A (001)-oriented surface of NiLaGe2 in Cmcm (film thickness 8.4 Å) was studied in SG4, where its E_vac − E_F equals 3.74 eV.
Within vdW-DF-cx, the (010) surface of MnCu2Zn6 in C2/m (3.8 Å film) (remark: not the ground state; doubtful) is found to have a spin polarisation near the Fermi level of -25.02 %.
Co_Cr in L12 Pd3Cr (1 of 8 replaced) was studied in PBEsol, where its unit cell dimension a equals 3.839 Å, its mean distance between the dopant and its 12 nearest neighbours equals 2.709 Å and its ΔV_atom/V_atom equals -0.401 %.
A (100)-oriented surface of RuZr5 in C2/m (film thickness 10.2 Å) was studied in optB88-vdW, where its E_vac − E_F equals 2.95 eV.
Within HSE06, a (001)-oriented surface of Ge3Te4 in C2/m (film thickness 12.4 Å) is found to have a theoretical E_gap of 0.00 eV.
Within LDA, neutral Mn_Ca (site 3 of 5) in MnCa5P4 in Cm (vs. pure elements, 30 atoms/cell) (remark: not the ground state; doubtful: it includes the strain energy of another functional's geometry) is found to have a ΔE_f of 3.96 eV.
Within r2SCAN, W_Zr (site 1 of 2) in NbZr2Hf2N5 in C2 (1 of 6 replaced) is found to have an energy of substitution of 3.77 eV.
Cu_Mn (site 1 of 2) in Ni15CoMn4 in P4/mmm (dopant: Cu, 25%) was studied in LDA, where its density of states within about 0.4 eV of the Fermi energy equals 1.327 states/eV per atom, its spin polarisation near the Fermi level equals -12.98 %, its net magnetic moment of the simulation cell (spin only) equals 18.28 Bohr magnetons and its maximum atom-resolved spin moment equals 3.026 Bohr magnetons.
Al4CdP4S in Cm was studied in r2SCAN+D4, where its cell volume per atom equals 21.0 Å3/atom.
Within PBEsol+D3, ordered AgTe0.5S1.5 in Cc is found to have a theoretical E_gap of 1.31 eV.
Within PBEsol, CuNiSrSi in P-6m2 is found to have an E_form of -0.42 eV atom⁻¹.
A (001)-oriented surface of AgBS2 in C2/c (film thickness 11.6 Å) was studied in HSEsol, where its IP equals 6.62 eV.